Simulation summary

Crystal & Symmetry & Theory & Result \\
\hline
V$_{3}$Co$_{2}$PN & P4/mmm & DFT (r2SCAN) & D$_{calc}$ 6.75 g/cm3; E$_{compound}$ − E$_{competing}$ phases 340 meV/atom; atomization energy per atom 5.01 eV per atom; density of states at the Fermi level 0.51 per eV per atom \\
Ba$_{2}$Ni$_{2}$Cu & Cmce & anisotropic Eliashberg theory in r²SCAN & anisotropic Eliashberg Tc with the r2SCAN functional (incl. SOC correction, if any) 0.2 K \\
Be$_{4}$B$_{6}$O$_{12}$S & I$\bar{4}$3m & DFT (r2SCAN) & electronic part of the relative permittivity at the r²SCAN level 3.05 \\
Na$_{3}$NbO$_{4}$ & C2/m & r²SCAN+rVV10 & enthalpy of formation -2.47 eV per atom \\